DFT results

DFT-PBE gives the Bi_Re defect in a sheet of TiReS4 (-0.75% in-plane biaxial strain, 25% Bi doping) (remark: doubtful: the average over energy may be far from the value at the Fermi level itself, and can even change the other way) an electronic density of states near the Fermi level (within about 0.4 eV) of 0.352 states/eV per atom.